DFT results

- TiH₃ [P6₃/mmc]: r²SCAN, harmonic lowest optical phonon frequency ω_opt(Γ) in r2SCAN (< 0 if imaginary) 173 1/cm, highest Γ-point phonon frequency without LO-TO splitting (r2SCAN) 1546 1/cm, lowest r2SCAN phonon frequency at zone-boundary points q = G/2 (negative if imaginary) 114 1/cm, softest unstable phonon frequency calculated with the r2SCAN functional (negative, or 0 if there is none) -127 1/cm, highest frequency in the r²SCAN phonon dispersion 1624 1/cm
- orthorhombic BaCu₂Se₂: r²SCAN+rVV10 ΔH_f -1.06 eV per atom